Simulation summary

an isolated pair of neutral Na and Tc atoms, lowest electronic state found, spin-unrestricted by scalar-relativistic r²SCAN → net number of unpaired spins (0.8 Å apart) 2, net number of unpaired spins (0.9 Å apart) 2, net number of unpaired spins (1 Å apart) 2, net number of unpaired spins (1.1 Å apart) 2, net number of unpaired spins (1.2 Å apart) 2, net number of unpaired spins (1.3 Å apart) 2
two-atom system of uncharged As and Cs in free space, lowest electronic state found, unrestricted calculation by scalar-relativistic CCSD(T) (remark: unlike r2SCAN's) → net number of unpaired spins (0.7 Å apart) 0.00
two-atom system of uncharged Fe and Zr in free space, lowest electronic state found, unrestricted calculation by scalar-relativistic MP2 (remark: unlike r2SCAN's) → net number of unpaired spins (1.4 Å apart) 2
two-atom system of uncharged C and Mo in free space, lowest electronic state found, unrestricted calculation by scalar-relativistic r²SCAN (remark: spin-contaminated, so the true ground state's may differ) → net number of unpaired spins (0.9 Å apart) 2, net number of unpaired spins (1.5 Å apart) 2
an isolated pair of neutral Cs and Hf atoms, lowest electronic state found, spin-unrestricted by scalar-relativistic r²SCAN → net number of unpaired spins (1.6 Å apart) 3, net number of unpaired spins (1.8 Å apart) 3, net number of unpaired spins (2 Å apart) 3, net number of unpaired spins (2.2 Å apart) 3, net number of unpaired spins (2.4 Å apart) 3, net number of unpaired spins (2.6 Å apart) 3
two-atom system of uncharged Na and Se in free space, lowest electronic state found, unrestricted calculation by scalar-relativistic r²SCAN → net number of unpaired spins (0.2 Å apart) 3, net number of unpaired spins (0.25 Å apart) 1, net number of unpaired spins (0.3 Å apart) 1, net number of unpaired spins (0.35 Å apart) 1, net number of unpaired spins (0.4 Å apart) 1, net number of unpaired spins (0.45 Å apart) 1
two-atom system of uncharged N and Nb in free space, lowest electronic state found, unrestricted calculation by scalar-relativistic CCSD(T) (remark: unlike r2SCAN's) → net number of unpaired spins (0.9 Å apart) 2, net number of unpaired spins (1 Å apart) 2
two-atom system of uncharged Be and Ti in free space, lowest electronic state found, unrestricted calculation by scalar-relativistic PBE0 (remark: unlike r2SCAN's) → net number of unpaired spins (0.2 Å apart) 0.00, net number of unpaired spins (0.25 Å apart) 0.00, net number of unpaired spins (1.5 Å apart) 0.00